Task: estimate the DFT (r2SCAN) result for GaCuNi8Co6(101) surface [#139].
Answer: specific surface energy 2.38 J/m2

Q: What does DFT (r2SCAN) give for CuB4As3S2(001) surface [#119]?
A: The specific surface energy is 1.04 J/m2.

Q: What does r2SCAN+rVV10 give for the (110) surface of PF3 [Pnma]?
A: The specific surface energy is 0.08 J/m2.

Task: estimate the DFT (r2SCAN) result for Be3FeMo2Ta6(11-20) surface [#164].
Answer: specific surface energy 2.62 J/m2

Q: What does DFT (r2SCAN) give for ordered Sr2AgHg0.5Cd1.5V3O12(100) surface [#1] (remark: perhaps lowered by a distortion)?
A: The specific surface energy is 0.49 J/m2.

Q: What does DFT (r2SCAN) give for Ga3Na2N3H2(01-18) surface [#160]?
A: The specific surface energy is 1.24 J/m2.

Q: What does DFT (r2SCAN) give for MgLa2O4(001) surface [#64]?
A: The specific surface energy is 1.11 J/m2.

Q: What does r2SCAN+rVV10 give for LiNa2Cl2(01-14) surface [#164]?
A: The specific surface energy is 0.25 J/m2.

Task: estimate the DFT (r2SCAN) result for the (001) surface of K4ZnSeS2 [P-1].
Answer: specific surface energy 0.19 J/m2

Task: estimate the DFT (r2SCAN) result for SnLaPb2NaSe5(2-10) surface [#1].
Answer: specific surface energy 0.28 J/m2

Q: What does DFT (r2SCAN) give for Al4Rh3Ru(110) surface [#229]?
A: The specific surface energy is 2.34 J/m2.

Q: What does DFT (r2SCAN) give for SiAs12O20(100) surface [#82] (remark: perhaps lowered by a distortion)?
A: The specific surface energy is 0.41 J/m2.